Computed values

the gas-phase oxidative addition Rh(Me-amd)(CO)2 + SiH2Cl2 → RhH(Me-amd)(SiHCl2)(CO)2, Me-amd: N,N'-dimethylacetamidinate; ωB97X-D3(BJ); activation entropy at 298 K and 1 bar relative to the separated reactants on the singlet surface: -180.3 J/(mol K); zero-point energy of the singlet transition state relative to the separated reactants: 0.7 kJ/mol
vapor-phase ligand metathesis of SiBr(CH3)3 with Al(CH3)3 giving Si(CH3)4 and Al(CH3)2Br; ωB97X-D3(BJ); activation entropy at 298 K and 1 bar relative to the separated reactants on the singlet surface: -187.9 J/(mol K); zero-point energy of the singlet transition state relative to the separated reactants: 9.3 kJ/mol
vapor-phase ligand metathesis of HfH3F with SiH4 giving HfH4 and SiH3F; ωB97X-D3(BJ); activation entropy at 298 K and 1 bar relative to the separated reactants on the singlet surface: -122.9 J/(mol K); zero-point energy of the singlet transition state relative to the separated reactants: 6.3 kJ/mol
vapor-phase ligand metathesis of ScBr3 with SiCl4 giving ScBr2Cl and SiBrCl3; ωB97X-D3(BJ); activation entropy at 298 K and 1 bar relative to the separated reactants on the singlet surface: -166.0 J/(mol K); zero-point energy of the singlet transition state relative to the separated reactants: 1.2 kJ/mol
gas-phase reaction SiH2I2 + CH3CH2OH → SiH2IOCH2CH3 + HI; ωB97X-D3(BJ); activation entropy at 298 K and 1 bar relative to the separated reactants on the singlet surface: -177.4 J/(mol K); zero-point energy of the singlet transition state relative to the separated reactants: 4.3 kJ/mol
oxidative addition reaction CuI + CH4 → CuH(CH3)I in the gas phase; ωB97X-D3(BJ); transition-state entropy relative to the separated reactants at 298 K and 1 bar for the triplet pathway: -81.3 J/(mol K); ΔE_ZPE (triplet TS minus separated reactants): -17.9 kJ/mol
the gas-phase protolysis GeCl2(OH)2 + H2O → GeCl(OH)3 + HCl; ωB97X-D3(BJ); activation entropy at 298 K and 1 bar relative to the separated reactants on the singlet surface: -172.5 J/(mol K); zero-point energy of the singlet transition state relative to the separated reactants: 10.8 kJ/mol
gas-phase protolysis MoH2Cp2 + HN(CH3)2 → MoH(N(CH3)2)Cp2 + H2; ωB97X-D3(BJ); activation entropy at 298 K and 1 bar relative to the separated reactants on the singlet surface: -178.3 J/(mol K); zero-point energy of the singlet transition state relative to the separated reactants: -3.4 kJ/mol
gas-phase abstraction Mo((CH3)3CN)2Cl2 + CH3 → Mo((CH3)3CN)2Cl + CH3Cl; ωB97X-D3(BJ); S(TS) − S(separated reactants) at 298 K and 1 bar on the doublet spin surface: -128.3 J/(mol K); ΔZPE‡ (doublet, relative to separated reactants): 11.2 kJ/mol
gas-phase reaction Nb(CH3)3Cl2 + CH3OH → Nb(CH3O)(CH3)3Cl + HCl; ωB97X-D3(BJ); activation entropy at 298 K and 1 bar relative to the separated reactants on the singlet surface: -168.3 J/(mol K); zero-point energy of the singlet transition state relative to the separated reactants: -5.7 kJ/mol
vapor-phase ligand metathesis of WBr5 with GeH4 giving WHBr4 and GeH3Br; ωB97X-D3(BJ); S(TS) − S(separated reactants) at 298 K and 1 bar on the doublet spin surface: -154.5 J/(mol K); ΔZPE‡ (doublet, relative to separated reactants): 6.9 kJ/mol
oxidative addition [Ir(Me-amd)(CO)] + H2O → [IrH(Me-amd)(OH)(CO)] in the gas phase, Me-amd: N,N'-dimethylacetamidinate; ωB97X-D3(BJ); activation entropy at 298 K and 1 bar relative to the separated reactants on the singlet surface: -160.8 J/(mol K); zero-point energy of the singlet transition state relative to the separated reactants: -1.2 kJ/mol
gas-phase protolysis Ir(EtCp)(CO)2 + HI → IrI(CO)2 + EtCpH, EtCpH: 1-ethylcyclopentadiene; ωB97X-D3(BJ); activation entropy at 298 K and 1 bar relative to the separated reactants on the singlet surface: -151.9 J/(mol K); zero-point energy of the singlet transition state relative to the separated reactants: -0.7 kJ/mol
vapor-phase ligand metathesis of SiHCl3 with SnCl4 giving SiCl4 and SnHCl3; ωB97X-D3(BJ); activation entropy at 298 K and 1 bar relative to the separated reactants on the singlet surface: -168.4 J/(mol K); zero-point energy of the singlet transition state relative to the separated reactants: 2.0 kJ/mol